DFT results

Crystal  Case  Theory  Density of states within about 0.2 eV of the Fermi level [states/eV per atom]  Mean Fermi velocity [10⁵ m/s]
L12 HfRh₃  P = 4 GPa  DFT (PBE)  0.874  4.315